Compound	System	Method	Remark	Result
CH₃CHC_ads → CH₂CHC_ads + H_ads on silicon-terminated TiSi₂(111) with the C54 structure	-	harmonic transition-state theory on RPBE//rev-vdW-DF2	-	log₁₀ of the forward rate constant kf (s⁻¹) at 200 °C 0.0; log₁₀ of the forward rate constant kf (s⁻¹) at 300 °C 2.3; log₁₀ of the forward rate constant kf (s⁻¹) at 400 °C 3.9; log10(k_rev/s⁻¹) at 300 °C, per site at unit coverages 6.4
single Hf atom on free-standing graphene with a mono-H-terminated divacancy (4 rim atoms, one H each)	-	HSE06+rVV10 on r²SCAN+rVV10 geometries	not checked against measurements; leaving the opening costs more	through-plane migration barrier across the sheet from the landing site 1.37 eV
vacancy-compensated Sr-doped Hf₀.₅Zr₀.₅O₂ (monoclinic, P21/c) with 3.12% Sr on cation sites and 1.56% vacancies on O sites	-2% biaxial strain relative to the polar phase's (001) plane, lowest-energy orientation for this phase, one Zr₁₆Hf₁₅SrO₆₃ SQS cell	r²SCAN+rVV10	-	mean Born effective charge on Sr atoms 2.69 e; mean Born effective charge on Hf atoms 5.17 e; mean Born effective charge on Zr atoms 5.24 e; mean Born effective charge on O atoms -2.60 e
amorphous indium gallium zinc oxide with an atomic ratio of In:Ga:Zn = 1:2:1	In atom (with a share of the trapped electrons; neighbours O at 2.19, 2.25, 2.25, 2.28 and 2.31 Å; nearest metal Ga at 2.76 Å; 1.67 Å from the defect) at an O vacancy (charge 0; the missing O was bonded to 1 In, 2 Ga and 1 Zn; nearest metals Ga at 1.6 Å, In at 1.7 Å, Ga at 2.5 Å, Zn at 2.6 Å and In at 3.8 Å)	LAK ΔSCF on r²SCAN geometries	not checked against measurements; a learned potential made the glass	EB(In 3d) − ⟨EB(In 3d, defect-free film)⟩ -0.36 eV